{"formula": "Ca₄MgAg", "sg": "P4/mmm", "case": "Cd_Ag, site fraction 1/4", "xc": "rev-vdW-DF2", "near-Fermi-level density of states (DOS, window half-width ≈ 0.4 eV) [states/eV per atom]": 0.880}